Computed values

DFT-r2SCAN run on Ca₄Nb₂O₉ (space group P2₁/c, No. 14) finished: G-modulus = 71 GPa, Young's modulus = 181 GPa
DFT-r2SCAN run on AgSc15O16(SeO3)8 (space group P1) finished: G-modulus = 50 GPa
r²SCAN+U run on trirutile-type NiO₆Sb₂ finished: G-modulus = 103 GPa, Young's modulus = 263 GPa
DFT-r2SCAN run on In₃K₂O₆Tl (space group C2/m, No. 12) finished: G-modulus = 51 GPa, Young's modulus = 131 GPa
r²SCAN+rVV10 run on ordered Cs₀.₅Li₀.₅Zn₆Al (space group Amm2, No. 38) finished: G-modulus = 14 GPa, Young's modulus = 39 GPa
r²SCAN+rVV10 run on GeSc₂Te₄ (space group C2/m, No. 12) finished: G-modulus = 25 GPa, Young's modulus = 63 GPa
DFT-PBEsol run on YPd6Sn (space group Fm-3m) finished: G-modulus = 64 GPa, Young's modulus = 169 GPa
DFT-PBEsol run on B₃Re₂ (space group P6₃/mmc, No. 194) finished: G-modulus = 267 GPa, Young's modulus = 642 GPa
DFT-r2SCAN run on SSe₃V₃ (space group P2₁/m, No. 11) finished: G-modulus = 38 GPa, Young's modulus = 90 GPa
r²SCAN+rVV10 run on AlClO₄Y₂ (space group Pbcm, No. 57) finished: G-modulus = 66 GPa, Young's modulus = 168 GPa
r²SCAN+rVV10 run on C₄H₄O₄N₄ (space group Pna2₁, No. 33) finished: G-modulus = 7 GPa, Young's modulus = 17 GPa
DFT-r2SCAN run on Cr₂Mo₂O₁₂W (space group Pbcn, No. 60) finished: G-modulus = 35 GPa, Young's modulus = 84 GPa
r²SCAN+rVV10 run on Bi₄In₂S₉ (space group P-3c1, No. 165) finished: G-modulus = 21 GPa, Young's modulus = 57 GPa
DFT-r2SCAN run on Er₅Ge₃Os (space group P6₃/mcm, No. 193) finished: G-modulus = 40 GPa, Young's modulus = 102 GPa
DFT-r2SCAN run on Li3InV2O8 (space group C2/m) finished: G-modulus = 41 GPa, Young's modulus = 105 GPa
DFT-r2SCAN run on NaGd2Al3Si2O12 (space group I41/acd) finished: G-modulus = 104 GPa, Young's modulus = 259 GPa